Computed values

PET-MAD scaled to r²SCAN, in a cluster expansion on structures that the potential relaxed and DFT didn't gives MgZrSb (space group P4/nmm) (pair: Mg Zr) (remark: or higher) a critical temperature for disordering from a machine-learned interatomic potential's cluster expansion, scaled to density functional theory of 4000 K and a complete disordering temperature (MLIP-based cluster expansion, scaled to DFT) of 4000 K.